Simulation summary

formula	space group	system	method	result
rhombohedral Ti2ZnN	R-3m	[1-100] axis strained by +2.4%, remaining dimensions unchanged	OFR2	density of states within about 0.2 eV of the Fermi level 0.633 states/eV per atom; mean Fermi velocity 2.899 10⁵ m/s
trigonal ordered W0.75Mo0.25S0.5SeTe0.5	P3m1	-	r2SCAN+D3(BJ)	formation energy -0.56 eV per atom